| compound | symmetry | case | method | remark | result | observed |
|---|---|---|---|---|---|---|
| Ti7Co6 | No. 166 | - | vdW-DF2 | - | density of states within about 0.4 eV of the Fermi level 1.111 states/eV per atom | - |
| MgV4GaC2 | No. 187 | neutral carbon vacancy (Vac_C), 32-atom cell, from the pure elements | MACE-MPA-0 (machine-learned potential) | - | formation energy 2.50 eV | - |
| Sc4Rh7Ge6 | Im-3m | Bi substituting for Ge, 16.7% Bi | DFT (LDA) | - | density of states within about 0.4 eV of the Fermi level 0.420 states/eV per atom | - |
| MgZr3Ti2 | No. 123 | silver-on-magnesium substitution (Ag_Mg), 1 in 4 | EV93 | - | density of states within about 0.4 eV of the Fermi level 1.160 states/eV per atom | - |
| FePdSb4 | No. 14 | - | DFT-PBEsol | - | shortest distance between two atoms 2.465 Å | - |
| 4H-SnS2 | P63mc | As substituting for Sn, 1 in 8 | rVV10 | - | substitution energy 1.55 eV | - |
| Fe5Co7 | No. 156 | - | DFT-HSE06 | - | density of states within about 0.4 eV of the Fermi level 0.437 states/eV per atom; spin polarisation near the Fermi level -48.21 %; largest spin moment on one atom 3.219 μB | - |
| Ca2MnWN4 | No. 31 | neutral antisite manganese on the calcium sublattice (Mn_Ca), 32-atom cell | DFT-PBEsol | - | net spin moment of the cell 5 μB; largest spin moment on one atom 3.768 μB | - |
| AgCuZn2(100) | No. 119 | 5.6 Å film | DFT-r2SCAN | - | mean distance to the nearest neighbour 2.611 Å; distance between the film's outermost nuclei 3.843 Å; shortest distance between two atoms 2.506 Å | - |
| Ta2O5 | Pmmn | - | DFT-PBEsol | - | computed widest gap near the Fermi level 2.273 eV; computed gap between filled and empty levels 2.273 eV | Ta2O5 (phase not stated): band gap 4.0 eV |
| magnetite (Fe3O4) | - | phosphorus-on-oxygen substitution (P_O), 12.5% P | HSE12 | - | net spin moment of the cell 17 μB; largest spin moment on one atom 4.163 μB | - |
| Ag3Hg2In3Se8 | No. 81 | - | DFT-r2SCAN | doubtful: the gap is so narrow that the bands may be crossed or inverted | computed band gap 0.09 eV | - |